At the r2SCAN meta-GGA level, Cu₂Au₄O₃ [#6] shows a heat of formation of -0.4 eV atom⁻¹.
According to r2SCAN meta-GGA, tetragonal bismuth cobaltate has a ρ of 8.00 g/cm³, a decomposition energy (negative if stable) of 45 meV per atom and a cohesive energy (E_coh) of 4.37 eV atom⁻¹.